* Cd3PbS2Te2 (space group R3m), on the lattice of Cd3HgS2Te2: MS0 computed bandgap energy 0.91 eV